| crystal | space group | system | method | remark | result |
|---|---|---|---|---|---|
| zinc-blende ZnSe | - | H in an interstitial position neighboring a N atom occupying a Se lattice site (Hᵢ–N_Se), charge 0, C3v symmetry, local vibrational mode: the highest of 4, mainly a stretch of N-H | DFT (r2SCAN) | - | vibrational frequency in the harmonic approximation 3352 cm-1; harmonic frequency calculated in the 64-atom host supercell with one k-point 3364 cm-1; wavenumber ν̃ in the harmonic approximation for ²H on the defect's H site 2446 cm-1; harmonic wavenumber after ¹⁴N → ¹⁵N isotopic substitution at the defect N atom 3344 cm-1 |
| diamond cubic Si | - | substitutional C neighboring substitutional Bi (C_Si–Bi_Si), charge 0, C3v symmetry, local vibrational mode: the only one, 2-fold degenerate | DFT (r2SCAN) | - | vibrational frequency in the harmonic approximation 687 cm-1; harmonic frequency calculated in the 64-atom host supercell with one k-point 692 cm-1; harmonic vibrational wavenumber after ¹²C → ¹³C isotopic substitution of the defect's C 665 cm-1 |
| OH-terminated amorphous SiO₂ (4.1 OH nm⁻²) | - | band of the scissor of CH2 bonded to C and N (mixed with the antisymmetric deformation of CH3 bonded to N; the higher in wavenumber of 2 such; 2 modes per cell) at the reacting site after the step O-H* + Hf(NEtMe)4 → O-Hf(NEtMe)3* + HNEtMe, 1.5 nm² per periodic cell | r2SCAN+rVV10 | such values missed their lab check in r2SCAN+rVV10; one small patch, and a learned potential made the glass; the product may have lower forms | harmonic freq. (intensity-weighted avg.) 1509 cm-1; harmonic wavenumber ν̃ of the deuterated analogue (D instead of H) 1109 cm-1 |
| pristine Ge(001)(2×1) | - | band of the Ge-Si stretch of SiH2 bonded to Ge and Si (one mode per cell) at the reacting site after the step Si2H6(g) → Si2H5* + H* (at neighbouring atoms of two dimers in one row (bare Ge and bare Ge)), 2.6 nm² per periodic cell | rev-vdW-DF2 | the product may have lower forms | vibrational frequency in the harmonic approximation 316 cm-1 |
| β-Si₃N₄(0001) (NH₂: 6.0 nm⁻², NH: 6.0 nm⁻²) | - | band of the N-H stretch of weakly hydrogen-bonded NH bonded to two Si (one mode per cell) at the reacting site before the step N-MoF5* + N2H4 → N-MoF4(NHNH2)* + HF (earlier: MoF6 binds at N-H and loses F as HF; one surface proton had also moved), 1.5 nm² per periodic cell | r2SCAN+rVV10 | such values missed their lab check in r2SCAN+rVV10 | vibrational frequency in the harmonic approximation 3358 cm-1; harmonic wavenumber ν̃ of the deuterated analogue (D instead of H) 2454 cm-1 |
| α-Al₂O₃(0001) (hydroxylated, bridging OH: 15.3 nm⁻²) | - | gain peak (mostly the O-H stretch of weakly hydrogen-bonded OH bonded to two Al) in the infrared difference spectrum (after less before, reacting groups only, field normal to the surface, 20 cm-1 line width) of the step O-H* + MoF6 → O-MoF5* + HF, 1.4 nm² per periodic cell | r2SCAN+rVV10 | such values missed their lab check in r2SCAN+rVV10; the product may have lower forms | vibrational frequency in the harmonic approximation 3793 cm-1 |
| cubic Y₂O₃ | Ia3̄, No. 206 | N atom occupying an O lattice site neighboring a Ge atom occupying an Y lattice site (N_O–Ge_Y), charge +4, C1 symmetry, local vibrational mode: the highest of 4 found about its light atoms | RPBE at r2SCAN's lattice | its lab check passed, but had no case like this | vibrational frequency in the harmonic approximation 891 cm-1 |
| monoclinic HfO₂ | - | interstitial O neighboring H in an interstitial position (Oᵢ–Hᵢ), charge +1, at a 3-fold site of O, C1 symmetry, local vibrational mode: the 3rd highest of 4, mainly a stretch of O-O | RPBE at r2SCAN's lattice | its lab check passed, but had no case like this | vibrational frequency in the harmonic approximation 848 cm-1 |